Formula & Symmetry & Theory & Remark & Result \\
\hline
CsLiCd$_{3}$O$_{4}$ & Cm & LDA & - & conduction-band effective mass 0.24 m_e \\
InAl$_{3}$GaSb$_{5}$ & Cm & evGW0@r²SCAN & doubtful & extinction coefficient κ (λ = 589 nm) 0.205 \\